First-principles data

ZnInGaO4 [P2_1/m] / r2SCAN+rVV10 / shear modulus of elasticity: 59 GPa / elastic modulus: 160 GPa
CsCl-type YZn(110) slab / RPBE / ΔE_ads of undissociated H2O at the RPBE level: -0.58 eV
LaAlGe2O7 [P2_1/c] / r2SCAN+rVV10 / shear modulus of elasticity: 64 GPa / elastic modulus: 167 GPa
Cu2GaAlTe4 [I-4] / hybrid DFT (HSE06) / p-type Fermi surface complexity factor calculated with the HSE06 hybrid functional: 1.1 / minimum effective mass of holes over all directions at the HSE06 level: 0.38 mₑ / maximum effective mass of holes over all directions with the HSE06 hybrid functional: 0.50 mₑ / minimum same-k energy spacing between the topmost valence band and the next near the valence band maximum in HSE06: 0.00 eV / assured hole complexity factor calculated with the HSE06 hybrid functional: 1.1 / assured hole DOS mass mdh calculated with the HSE06 hybrid functional: 0.47 mₑ
InNbTeO5(TeO3) [Pca21] / r2SCAN, with faces that a learned potential relaxed and DFT didn't / nanoparticle formation energy ΔEf at a size of 5 nm, using slab models relaxed only with a machine-learned interatomic potential: -1.676 eV/atom
BiSc3S6 [P21/m] / hybrid DFT (HSE06) / heat of formation: -1.65 eV/atom
Sc2(CN2)3 [R-3c] / DFT (r2SCAN) / net spin moment: 0.00 μB/atom
SrCaGe [Pnma], gap: HSE06, wavelength: 589, thickness: 500 / r2SCAN with independent particles and HSE06's gap, where absorption reaches 1 per μm / absorption onset (α = 1 μm⁻¹): 0.91 eV
Hg5Ga2Se8(001) slab [I-4m2] / r2SCAN+rVV10 (remark: may be polar) / surface energy σ: 0.95 J/m^2
Ti5In2O2 [Imma] / DFT (r2SCAN) / incompressibility: 120 GPa
Cd4SeS3 [Pmn2_1], fluorine at an interstitial site / r2SCAN+rVV10 (remark: may include the filling of a band) / F binding energy (one added atom): 1.61 eV
MgNi2Si2 [Cmcm] / DFT (r2SCAN) / net spin moment: 0.00 μB/atom
Gd2HgO4 [P-3m1] / DFT (r2SCAN) / heat of formation: -2.81 eV/atom
Mn6Co5Al [Cmmm] / DFT (r2SCAN) / net spin moment: 2.12 μB/atom
Na4ZrSe4 [P42/nmc], face: (0 0 1) / a learned potential, on slabs that it relaxed and DFT didn't / average surface energy of the equilibrium crystal shape from slabs relaxed with a machine-learned potential rather than DFT: 0.30 J/m^2 / Wulff area fraction of the main facet family from slabs relaxed with a machine-learning potential but not with DFT: 71 % / flatness of the equilibrium crystal shape from slabs relaxed with a machine-learning potential rather than DFT: 1 / Wulff shape elongation (MLIP-relaxed slabs, no DFT relaxation): 1.76 / Wulff shape sphericity (MLIP-relaxed slabs, no DFT relaxation): 0.84 / proportion of the equilibrium habit covered by {001} faces, based on MLP-relaxed slabs without DFT re-relaxation: 0.00 %
BaAl2Ti2O8 [C2/c] / G0W0 with spin-orbit coupling / computed band-gap energy: 7.46 eV
AgCuSe2 [P2_1/c] / r2SCANh / computed band-gap energy: 0.91 eV
arsenopyrite-type FeAsSe / DFT (r2SCAN) / mean atomic volume: 15.7 Å³ per atom
Rh4SiAs3 [Pm], (011) surface / DFT (r2SCAN) / surface energy σ: 1.08 J/m^2
Sc3Se [Cmcm] / r2SCAN+rVV10 / elongation of the Wulff shape: 1.05 / flatness of the Wulff construction: 1.147 / proportion of the equilibrium particle surface occupied by the dominant facet type: 26 % / ⟨γ⟩_Wulff: 1.27 J/m^2 / energy of formation for a particle 5 nanometres in size: -0.704 eV/atom / Wulff crystal sphericity: 0.95
parkerite (Ni3Bi2S2) / r2SCAN+rVV10 / net spin moment: 0.00 μB/atom
Bi8Ga16TeS31 [P1] / r2SCANh / computed band-gap energy: 3.24 eV
RhPdSn [Pnma] / DFT (r2SCAN) / ρ: 11.17 g/cm^3 / formation energy with respect to competing phases: -6 meV/atom / cohesive energy (E_coh): 4.70 eV/atom / density of states at the Fermi level: 0.58 per eV per atom
IrGa3(111) slab [P4_2/mnm] / DFT (r2SCAN) / E_vac − E_VBM: 4.59 eV
TiBe8Sn7As12P4(011) slab [P1] / DFT (r2SCAN) (remark: perhaps lowered by a distortion) / surface energy σ: 0.93 J/m^2
Fe3Ga2 [R-3m], hydrogen at an interstitial site / DFT (r2SCAN) / H binding energy (one added atom): 0.14 eV / partial atomic volume of a single added H atom: 2.3 Å³ / change in total magnetic moment of the cell on adding one H atom: -0.23 μ_B / decrease in total magnetic moment on adding one H atom: 0.23 μ_B
DyHf4O2N4 [Cmcm] / DFT (r2SCAN) / incompressibility: 211 GPa
LaRh6Ge4 [P-6m2] / DFT (r2SCAN) / ρ: 10.04 g/cm^3 / formation energy with respect to competing phases: -41 meV/atom / cohesive energy (E_coh): 5.52 eV/atom / density of states at the Fermi level: 0.34 per eV per atom
Mg2Pt5Ge(201) slab [Pbam] / RPBE / ΔE_H (RPBE): -0.54 eV / DFT-RPBE OH adsorption energy: -0.04 eV / ΔE_H* − ΔE_OH* from RPBE: -0.49 eV
BaPd(NO2)4·H2O [P21/c] / DFT (r2SCAN) / heat of formation: -0.81 eV/atom
HfTiSi4O12 [C2] / hybrid DFT (HSE06) / computed band-gap energy: 5.31 eV
AgIn3Sb2Te2 [P-4m2] / HSE06+D3 / mean atomic volume: 32.9 Å³ per atom